Computed values

crystal	system	method	remark	E_B(Rh 3d5/2) (E_F = 0, calibrated to one experimental line) [eV]	Rh 3d5/2 binding energy shift relative to the substrate peak [eV]
bare Rh(111) slab	surface Rh atom (bonded to 9 Rh, and to C of the adsorbate; 0.1 Å above the adsorbate-free surface's top heavy atom) beside intact adsorbed Ru(EtCp)2, surface concentration Γ = 1.01 nm⁻²	PBEsol ΔSCF on r²SCAN+rVV10 geometries	its lab check passed, but had no case like this; partly dissociated, with a bond stretched by over 18%	307.01	-0.20